{"formula": "ScAlS2Se", "sg": "P2/m", "xc": "PET-OMat-S (machine-learned potential)", "lowest zone-centre optic mode frequency (negative when imaginary) [1/cm]": 72.69}
{"formula": "pyrochlore Y2Hf2O7", "sg": "Fd-3m", "case": "-1% uniaxial strain along [001]", "xc": "DFT (r2SCAN)", "V/N [Å³/atom]": 12.8}
{"formula": "Al2PAs", "sg": "Cm", "case": "+1% uniaxial strain along [100]", "xc": "PBE0", "theoretical bandgap energy [eV]": 2.80}
{"formula": "Nb-Mn-Pb compound NbMnPb", "sg": "P-62m", "case": "on the lattice of NbMnGe", "xc": "DFT (PBEsol)", "average DOS within approximately ±0.2 eV of the Fermi level [states/eV per atom]": 0.647, "spin polarization near the Fermi level [%]": 38.21, "max. atomic spin moment ms [μ_B]": 0.745}
{"formula": "CdS", "sg": "P3m1", "case": "+3% biaxial strain in the (0001) plane", "xc": "DFT (r2SCAN)", "harmonic average of the effective mass of holes over crystal directions [mₑ]": 0.411, "E(ε) − E(0) [meV per atom]": 12.98, "⟨σ∥⟩ (tension positive) [GPa]": 2.831, "experimental value": "unstrained CdS (P63mc): hole mass 0.8 m_e (density-of-states)"}
{"formula": "Mg3As2O8", "sg": "P2_1/c", "xc": "PBE+D3(BJ)", "theoretical bandgap energy [eV]": 3.46}
{"formula": "Hg2STe", "sg": "P3m1", "xc": "Stillinger-Weber (force field)", "V/N [Å³/atom]": 29.0}
{"formula": "TaSiC2", "sg": "P3m1", "xc": "DFT (PBE)", "average DOS within approximately ±0.4 eV of the Fermi level [states/eV per atom]": 0.189}
{"formula": "W4N3 (tungsten nitride)", "sg": "I4/mmm", "xc": "PET-OMAD-S (machine-learned potential)", "ΔHf [eV/atom]": -0.12}
{"formula": "GeSi3O8", "sg": "Fmm2", "case": "at 6 GPa", "xc": "DFT (r2SCAN)", "longest Si bond length in the first coordination shell [Å]": 1.597, "(V − V0)/V0 [%]": -4.392}
{"formula": "CuTaO3 (copper tantalum oxide)", "sg": "Cmcm", "xc": "PBE+U", "remark": "doubtful", "harmonic average of the effective mass of holes over crystal directions [mₑ]": 1.494}
{"formula": "TiNbSi2 (titanium niobium silicide)", "sg": "Pmmm", "case": "+3% uniaxial strain along [010]", "xc": "DFT (LDA)", "longest Nb bond length in the first coordination shell [Å]": 2.916, "strain averaged over the two transverse directions [%]": -1.408}